{"formula": "(10-10)-oriented MgPb2Se3 surface", "sg": "P-3m1, No. 164", "case": "10.8 Å thick film", "xc": "r2SCAN", "E_vac − E_CBM [eV]": 3.7}
{"formula": "lutetium orthophosphate (LuPO4)", "sg": "I41/a, No. 88", "case": "(001) surface, 13.7 Å thick film", "xc": "r2SCAN", "E_vac − E_CBM [eV]": 1.8}
{"formula": "HfZrS2Te2", "case": "neutral v_Te in a sheet, 36-atom simulation cell", "xc": "HSE06", "remark": "doubtful", "E_vac − E_CBM [eV]": 4.8}
{"formula": "In2S3", "case": "sheet", "xc": "PBEsol", "E_vac − E_CBM [eV]": 4.9}
{"formula": "nickel(II) tungstate (NiWO4)", "sg": "P21/c, No. 14", "case": "(001) surface, 10.0 Å thick film", "xc": "HSE06", "E_vac − E_CBM [eV]": 4.7}
{"formula": "HfZrTiS6", "sg": "Cm, No. 8", "case": "free-standing 2D crystal, 2 ML", "xc": "r2SCAN+D3(BJ)", "E_vac − E_CBM [eV]": 5.6}
{"formula": "calcium hexafluorotitanate (CaTiF6)", "sg": "Fm-3m, No. 225", "case": "(001) surface, 12.3 Å thick film", "xc": "LDA", "E_vac − E_CBM [eV]": 4.5}
{"formula": "Mg2SeI2", "case": "S_Se in a sheet, 1 in every 7 substituted", "xc": "vdW-DF2", "E_vac − E_CBM [eV]": 3.8}